amorphous WO3 with 4.1 OH per nm² (a model of tungsten's native oxide), carrying the product of MoF6 → MoF5* + F*, H2 adsorbed, 1.46 nm² cell / r2SCAN+rVV10 (remark: one patch of a glass that a learned potential made; the precursor's own reaction is doubtful) / d_min(H_molecule–O_surface): 2.54 angstrom / net charge of the adsorbed molecule by Bader charge analysis: 0.01 e
amorphous SiO₂ film surface with an areal OH density of 4.1/nm², reaction O-H* + Ru(EtCp)(NC4H4) → O-Ru(EtCp)* + pyrrole (Ru(EtCp)(NC4H4) = (ethylcyclopentadienyl)(pyrrolyl)ruthenium) at a full inhibitor layer of (dimethylamino)trimethylsilane (bound by SiMe3(NMe2) + H* → SiC3H9* + C2H7N; 2.8 per nm²), less one molecule per cell,, surface cell area 1.45 nm², p = 10 Pa / transition-state theory on rev-vdW-DF2//r2SCAN+rVV10 (remark: not checked against measurements; from a constrained structure, not a true saddle; one patch of a glass that a learned potential made; the slab has a lower form; the top may be a constrained point on the way into the layer; with estimated vibrations) / Arrhenius activation energy at 250 °C, relative to the adsorbed state: 1.09 eV / log k (base 10, k in s⁻¹) for the surface reaction from the adsorbed state at 250 °C: 1.3 / log10 of the reverse rate constant in s⁻¹ at 250 °C: 7.4 / log10 of the reaction probability per impingement at T = 250 °C: -11.7